First-principles data

Within hybrid DFT (HSE06), monoclinic Zn3CdHg6S2Te8 in Cm (remark: doubtful: it includes the strain energy of another functional's geometry) is found to have an enthalpy of mixing ΔH_mix from the R3m end members Cd2Hg3STe4 and Zn2Hg3STe4 of -11.98 meV/atom.

Within hybrid DFT (HSE06), monoclinic ZnCd3Hg6S2Te8 in Cm (remark: doubtful: it includes the strain energy of another functional's geometry) is found to have an enthalpy of mixing ΔH_mix from the R3m end members Cd2Hg3STe4 and Zn2Hg3STe4 of -11.02 meV/atom.